Computed values

Calculations on a N–Mg defect pair (N_O–Mg_Sc) in C-type Sc2O3 (charge 0, on the Sc site with 6 O at 2.08 to 2.16 Å) with r²SCAN (remark: such values missed their lab check, which had only other elements) yield an initial-state Sc 2p BE shift vs. pristine bulk (one atom, 2.3 Å from defect center) of -0.80 eV, an initial-state Sc 2p BE shift vs. pristine bulk (one atom, 2.4 Å from defect center) of -0.18 eV, an initial-state Sc 2p BE shift vs. pristine bulk (one atom, 2.5 Å from defect center) of -0.17 eV, an initial-state Sc 2p BE shift vs. pristine bulk (one atom, 3.6 Å from defect center) of -0.07 eV, an initial-state Sc 2p BE shift vs. pristine bulk (one atom, 4.5 Å from defect center) of -0.16 eV and an initial-state Sc 2p BE shift vs. pristine bulk (one atom, 5.6 Å from defect center) of -0.18 eV.